Calculated properties

[RPBE on r2SCAN+rVV10 geometries] short-circuited Pt(111)/wurtzite Al0.67Sc0.33N(0001)/Pt(111) capacitor, 8 cation planes thick, ordered alloy with zigzag chains of the rarer cation, fcc Pt strained to fit the film, abrupt single-domain model, with W in place of the metal of the electrode's first plane at its top interface, at the bottom electrode (remark: the same calculation in r2SCAN+rVV10 missed its lab check; an electrode reconstructed; includes any change in the interface's bonding): electron barrier change ΔΦn upon polarization switching (away from the electrode minus toward it) = -0.45 eV
[r²SCAN] diamond cubic Si in Fd-3m, S on Si's site next to interstitial Cl, in its lowest form at each charge: lowest principal elastic dipole moment at charge 0 (positive sign: defect expands the lattice) = 4.7 eV, second-largest principal component of the elastic dipole tensor for charge state 0 (positive if the defect expands the lattice) = 8.8 eV, P1 in the 0 charge state (elastic dipole principal values ordered P1 ≥ P2 ≥ P3, positive for dilatation of the crystal) = 24.9 eV
[HSE] B-Nb2O5 in #15, Ir(Nb) center: most positive thermodynamically stable charge state = 4 e, minimum stable charge state = -2 e
[HSE] interstitial O near the interface of SiO2 on 4H-SiC(1-100), 1.8 Å into the 4H-SiC from interface 2, bonded to 1 C + 1 Si at charge +2, bonded to 3 Si at charge -2 (remark: one site in one model): M_tot (spin) for charge state -2 = 0.00 μ_B, distance from the O atom to its nearest bonded neighbor, Si, in the -2 charge state = 1.734 angstrom, IAO charge of the O atom, charge state -2 = -0.96 e